{"formula": "Pt3In2", "sg": "Pnma, orthorhombic", "xc": "r2SCAN", "D_calc [g/cm^3]": 14.69, "energy relative to competing phases [meV per atom]": 31, "cohesive energy per atom [eV atom⁻¹]": 4.92, "Fermi-level density of states [per eV per atom]": 0.29}
{"formula": "PdPtIn2", "sg": "P4/mmm, tetragonal", "xc": "r2SCAN", "D_calc [g/cm^3]": 12.55, "energy relative to competing phases [meV per atom]": 84, "cohesive energy per atom [eV atom⁻¹]": 4.17, "Fermi-level density of states [per eV per atom]": 0.33}
{"formula": "Cu4Al4Si7Se18", "sg": "C2", "xc": "r²SCAN+rVV10", "D_calc [g/cm^3]": 4.21, "energy relative to competing phases [meV per atom]": 25, "cohesive energy per atom [eV atom⁻¹]": 4.01}
{"formula": "YPd5In", "sg": "Cmmm, orthorhombic", "xc": "r2SCAN", "D_calc [g/cm^3]": 10.32, "energy relative to competing phases [meV per atom]": 27, "cohesive energy per atom [eV atom⁻¹]": 4.58, "Fermi-level density of states [per eV per atom]": 0.38}
{"formula": "Bi3SbS6", "sg": "Pm, monoclinic", "xc": "r2SCAN", "D_calc [g/cm^3]": 5.89, "energy relative to competing phases [meV per atom]": 28, "cohesive energy per atom [eV atom⁻¹]": 3.08}
{"formula": "Ge16IF31", "sg": "P1", "xc": "r²SCAN+D4", "D_calc [g/cm^3]": 3.73}
{"formula": "Li6Zn9N8", "sg": "Imm2, orthorhombic", "xc": "r2SCAN", "D_calc [g/cm^3]": 5.31, "energy relative to competing phases [meV per atom]": 29, "cohesive energy per atom [eV atom⁻¹]": 2.93}
{"formula": "Ac3O3(BO3)", "sg": "Cmc2_1, orthorhombic", "xc": "r2SCAN", "D_calc [g/cm^3]": 7.82, "energy relative to competing phases [meV per atom]": 117, "cohesive energy per atom [eV atom⁻¹]": 6.75}
{"formula": "Hf3TaO6", "sg": "Cmm2, orthorhombic", "xc": "r2SCAN", "D_calc [g/cm^3]": 12.47, "cohesive energy per atom [eV atom⁻¹]": 7.46, "Fermi-level density of states [per eV per atom]": 0.076}
{"formula": "phenacite-type Ge3N4", "xc": "r2SCAN", "D_calc [g/cm^3]": 5.27, "energy relative to competing phases [meV per atom]": -155, "cohesive energy per atom [eV atom⁻¹]": 4.56, "measured": "Ge3N4 (phase not stated): density = 5.24 g/cm³ (298 K)"}
{"formula": "NiFe2(PO4)2", "sg": "P21/c", "xc": "r²SCAN+U", "D_calc [g/cm^3]": 4.04, "energy relative to competing phases [meV per atom]": -7}
{"formula": "HoErWB6", "sg": "P6mm", "xc": "r²SCAN+rVV10", "D_calc [g/cm^3]": 10.33, "energy relative to competing phases [meV per atom]": 72, "Fermi-level density of states [per eV per atom]": 0.13}
{"formula": "Dy4O5Se", "sg": "P-3m1, trigonal", "xc": "r2SCAN", "D_calc [g/cm^3]": 8.83, "energy relative to competing phases [meV per atom]": 35}
{"formula": "Mn2CoSn", "sg": "Imm2", "xc": "r2SCAN", "D_calc [g/cm^3]": 7.91, "energy relative to competing phases [meV per atom]": 142, "cohesive energy per atom [eV atom⁻¹]": 3.64, "Fermi-level density of states [per eV per atom]": 0.56}
{"formula": "thenardite (Na2SO4)", "xc": "r²SCAN+rVV10", "D_calc [g/cm^3]": 2.77, "energy relative to competing phases [meV per atom]": -147, "cohesive energy per atom [eV atom⁻¹]": 4.39, "measured": "density = 2.663 g/cm³ (thenardite, 298 K, X-ray diffraction), cohesive energy = 2877.2 kJ/mol (enthalpy of atomisation at 298 K)"}
{"formula": "Pr3RhTe4", "sg": "Cc", "xc": "r²SCAN+rVV10", "D_calc [g/cm^3]": 7.52, "energy relative to competing phases [meV per atom]": -43}
{"formula": "YAsO4", "sg": "P4/nbm, tetragonal", "xc": "r2SCAN", "D_calc [g/cm^3]": 5.43, "energy relative to competing phases [meV per atom]": 50, "cohesive energy per atom [eV atom⁻¹]": 5.60, "measured": "YAsO4 (chernovite, I41/amd): density = 4.866 g/cm³ (single crystal, calculated from X-ray cell)"}
{"formula": "Co2ZnB2", "sg": "Cmmm, orthorhombic", "xc": "r2SCAN", "D_calc [g/cm^3]": 7.57, "energy relative to competing phases [meV per atom]": 84, "cohesive energy per atom [eV atom⁻¹]": 4.81, "Fermi-level density of states [per eV per atom]": 0.38}
{"formula": "Rb3ScBr6", "sg": "P21/c", "xc": "r²SCAN+rVV10", "D_calc [g/cm^3]": 3.77, "energy relative to competing phases [meV per atom]": -20, "cohesive energy per atom [eV atom⁻¹]": 3.59}
{"formula": "Dy2Au2Sn", "sg": "P4_2/mnm, tetragonal", "xc": "r2SCAN", "D_calc [g/cm^3]": 12.04, "energy relative to competing phases [meV per atom]": 40, "Fermi-level density of states [per eV per atom]": 0.33}
{"formula": "SnGe4Si3", "sg": "P63mc", "xc": "r²SCAN+rVV10", "D_calc [g/cm^3]": 4.50, "energy relative to competing phases [meV per atom]": 56, "cohesive energy per atom [eV atom⁻¹]": 4.21}
{"formula": "Pd4InAl", "sg": "Pmn2_1, orthorhombic", "xc": "r²SCAN+rVV10", "D_calc [g/cm^3]": 10.25, "energy relative to competing phases [meV per atom]": 29, "cohesive energy per atom [eV atom⁻¹]": 4.70, "Fermi-level density of states [per eV per atom]": 0.40}
{"formula": "Mg8Hg23BeS32", "sg": "P-42m", "xc": "HSEsol", "D_calc [g/cm^3]": 6.34, "energy relative to competing phases [meV per atom]": 27}
{"formula": "Mg2TeSe", "sg": "P63/mmc", "xc": "r²SCAN+rVV10", "D_calc [g/cm^3]": 4.58, "cohesive energy per atom [eV atom⁻¹]": 3.41}